r²SCAN predicts that Li2PdPtH2 in Pmmm, no. 47 has a formation energy per atom of -0.46 eV/atom.
r²SCAN gives As4SeS4 in C2/c a formation energy per atom of -0.13 eV/atom.
HSE06+D3 predicts that SrSnS3 in Pnma, no. 62 has a formation energy per atom of -1.35 eV/atom.
r²SCAN predicts that CsClF in I4/mmm, no. 139 has a formation energy per atom of -2.01 eV/atom.
r2SCAN+rVV10 predicts that LiV2O5F in Cm, no. 8 has a formation energy per atom of -2.63 eV/atom.
LDA predicts that RhAu3Cd4 in P4/mmm, no. 123 has a formation energy per atom of -0.16 eV/atom.
HSE06 gives HgInF4 in P-1, no. 2 a formation energy per atom of -2.18 eV/atom.
r²SCAN gives La3Pb in Pm-3m, no. 221 a formation energy per atom of -0.49 eV/atom.